Simulation summary

formula	symmetry	method	result
Cr2TiTa2C5	No. 160	SevenNet-l3i5 (machine-learned potential)	lowest zone-center optical phonon frequency (negative if imaginary) 53.82 1/cm
AuCu2Mg	No. 119	HSE06	lowest zone-center optical phonon frequency (negative if imaginary) 100.5 1/cm
Al5P2As2Sb	No. 5	PBEsol	lowest zone-center optical phonon frequency (negative if imaginary) 99.57 1/cm; relative permittivity ε_r (electronic contribution, averaged over directions) 9.749; long-wavelength index of refraction (isotropic average) 3.122
BaAuZn2Ga	No. 107	HSE06	lowest zone-center optical phonon frequency (negative if imaginary) 54.71 1/cm